Calculated properties

gaseous ZrMeF (name: fluoro(methyl)zirconium) was studied in binary-encounter-Bethe (BEB) theory on Hartree-Fock orbitals with an ωB97M-V threshold (remark: not checked against measurements; Hartree-Fock's electronic state may differ from DFT's; a ground state's spin is unsure), where its maximum total ionisation cross section by electron impact equals 9.07 Å² and its electron energy at the peak of the ionisation cross section equals 72 eV.
gaseous Si(CH2Ph)F3 (name: (benzyl)trifluorosilane) was studied in binary-encounter-Bethe (BEB) theory on Hartree-Fock orbitals with an ωB97M-V threshold (remark: not checked against measurements), where its maximum total ionisation cross section by electron impact equals 18.8 Å² and its electron energy at the peak of the ionisation cross section equals 86 eV.
gaseous ZrFCl (name: chlorofluorozirconium) was studied in binary-encounter-Bethe (BEB) theory on Hartree-Fock orbitals with an ωB97M-V threshold (remark: not checked against measurements; its ionization threshold is unsure; Hartree-Fock's electronic state may differ from DFT's), where its maximum total ionisation cross section by electron impact equals 8.66 Å² and its electron energy at the peak of the ionisation cross section equals 73 eV.
Within binary-encounter-Bethe (BEB) theory on Hartree-Fock orbitals with an ωB97M-V threshold, gaseous Al(acac)2 (name: bis(acetylacetonato)aluminium) (remark: not checked against measurements) is found to have a maximum total ionisation cross section by electron impact of 30.1 Å² and an electron energy at the peak of the ionisation cross section of 81 eV.
gaseous IrCp(py) (name: (cyclopentadienyl)(pyridine)iridium) was studied in binary-encounter-Bethe (BEB) theory on Hartree-Fock orbitals with an ωB97M-V threshold (remark: not checked against measurements; Hartree-Fock's electronic state may differ from DFT's), where its maximum total ionisation cross section by electron impact equals 28.6 Å² and its electron energy at the peak of the ionisation cross section equals 76 eV.
Within binary-encounter-Bethe (BEB) theory on Hartree-Fock orbitals with an ωB97M-V threshold, gaseous VOCl (name: chlorooxovanadium) (remark: not checked against measurements; Hartree-Fock's electronic state may differ from DFT's) is found to have a maximum total ionisation cross section by electron impact of 7.75 Å² and an electron energy at the peak of the ionisation cross section of 82 eV.
Within binary-encounter-Bethe (BEB) theory on Hartree-Fock orbitals with an ωB97M-V threshold, gaseous BiF5 (name: bismuth pentafluoride) (remark: not checked against measurements) is found to have a maximum total ionisation cross section by electron impact of 7.47 Å² and an electron energy at the peak of the ionisation cross section of 122 eV.
gaseous GaF3(NCMe) (name: (acetonitrile)trifluorogallium) was studied in binary-encounter-Bethe (BEB) theory on Hartree-Fock orbitals with an ωB97M-V threshold (remark: not checked against measurements; its ionization threshold is unsure), where its maximum total ionisation cross section by electron impact equals 10.8 Å² and its electron energy at the peak of the ionisation cross section equals 105 eV.
Within binary-encounter-Bethe (BEB) theory on Hartree-Fock orbitals with an ωB97M-V threshold, gaseous CrBr4 (name: chromium tetrabromide) (remark: not checked against measurements; its ionization threshold is unsure; Hartree-Fock's electronic state may differ from DFT's) is found to have a maximum total ionisation cross section by electron impact of 17.7 Å² and an electron energy at the peak of the ionisation cross section of 66 eV.
gaseous InMe2(SMe) (name: (methanethiolato)dimethylindium) was studied in binary-encounter-Bethe (BEB) theory on Hartree-Fock orbitals with an ωB97M-V threshold (remark: not checked against measurements), where its maximum total ionisation cross section by electron impact equals 16.9 Å² and its electron energy at the peak of the ionisation cross section equals 70 eV.
gaseous Mn(CO)3 (name: tricarbonylmanganese) was studied in binary-encounter-Bethe (BEB) theory on Hartree-Fock orbitals with an ωB97M-V threshold (remark: not checked against measurements; Hartree-Fock's electronic state may differ from DFT's), where its maximum total ionisation cross section by electron impact equals 10.9 Å² and its electron energy at the peak of the ionisation cross section equals 96 eV.
Within binary-encounter-Bethe (BEB) theory on Hartree-Fock orbitals with an ωB97M-V threshold, gaseous BHBr (name: bromohydridoboron) (remark: not checked against measurements) is found to have a maximum total ionisation cross section by electron impact of 6.41 Å² and an electron energy at the peak of the ionisation cross section of 62 eV.